Computed values

r²SCAN gives Ca8AuIn2 (C2/m) an incompressibility of 28 GPa. r²SCAN gives Al2 Ga1 V5 (I4/mmm) a mass density of 5.62 g/cm3. r²SCAN gives Co1 Ni1 Pt1 V1 (Pmmm) a principal EFG component Vzz at the V site of -2.28 ×10²¹ V/m², a V-site field-gradient asymmetry parameter of 0.85, an abs(CQ) for V of 2.86 MHz, a position of the highest-frequency peak in the vanadium NQR spectrum of 0.566 MHz, a principal EFG component Vzz at the Co site of 2.88 ×10²¹ V/m² and a Co-site field-gradient asymmetry parameter of 0.85. HSE06 gives strontium zirconium trioxide (R3̄) a theoretical minimum direct band gap of 6.39 eV and a theoretical band gap including spin-orbit coupling of 6.33 eV. r²SCAN with spin–orbit coupling gives alpha-Rb2Te (Pnma) a spin splitting of the valence band of 0.00 meV, a valence-band spin-splitting constant of 0.00 eV Å, a spin splitting of the conduction band of 0.00 meV and a conduction-band spin-splitting coefficient α of 0.00 eV Å. r²SCAN predicts that Sr5CaAg2 (Immm) has a density of electronic states at εF of 0.76 per eV per atom. r²SCAN+rVV10 predicts that ordered Sn₀.₈Ge₀.₂Se (I4) has a me* in the ab plane of 0.17 m_e and an electron mass parallel to the c-axis of 0.20 m_e. r²SCAN+rVV10 predicts that Ba3AlP3 (P21/c) has an energy separation ΔE to the next valence band of 0.00 eV. r²SCAN predicts that Au5 Ge1 Sb4 (I4/mmm) has a C_abs/V of a small sphere in water (400–700 nm) of 7.6 μm²/μm³ and a C_abs/V of a small sphere in water (700–1350 nm) of 1.7 μm²/μm³. r²SCAN predicts that Ga1 Ir2 Zn6 (C2/m) has an orbital-resolved DOS at EF for Ir 5d (eV⁻¹ per Ir atom) of 0.49, an orbital-resolved DOS at EF for Zn 3d (eV⁻¹ per Zn atom) of 0.009, an orbital-resolved DOS at EF for Ga 4s (eV⁻¹ per Ga atom) of 0.078 and an orbital-resolved DOS at EF for Ga 4p (eV⁻¹ per Ga atom) of 0.26. r²SCAN+rVV10 predicts that Cu3I4 (P-43m) has a volume of 29 Å3/atom. r²SCAN+rVV10 gives Hf1 La3 Se8 Tl3 (R3̄m) an average Tl Bader charge of 0.58 e, an average La Bader charge of 1.83 e, an average Hf Bader charge of 2.12 e and an average Se Bader charge of -1.17 e. r²SCAN gives C2 In1 Mn4 Sn1 (P6̄m2) (remark: metallic, and in good metals electrons carry most of the heat) a K/G of 1.80, a compressional wave velocity of 5.06 km s⁻¹, a transverse sound velocity of 2.86 km s⁻¹, an average acoustic velocity of 3.18 km s⁻¹, a Debye temperature TD of 400 K and an amorphous limit of the lattice thermal conductivity of 1.1 W m⁻¹ K⁻¹. r²SCAN gives La2Ir7 (P63/mmc) an enthalpy of formation of -0.5 eV atom⁻¹. r²SCAN predicts that As8 Cu1 Pt3 (R3̄) has a ħω_p (intraband, unscreened) of 2.92 eV, a smallest principal Drude plasma energy ħω_p of 2.68 eV, an energy of the lowest-lying plasmon of 20.28 eV, a solar absorptance at zero transmittance of 49 %, a visible light transmission (VLT) through a 10 nm film of 18 % and a width of the energy range where the principal components of Re ε differ in sign of 0.00 eV. r²SCAN predicts that recoil-free γ-ray resonance absorption by iridium-193 in Ga3 Ir1 Ni2 Ti3 (P6̄2m) has an Ir IS vs. Ir metal of 0.10 mm/s.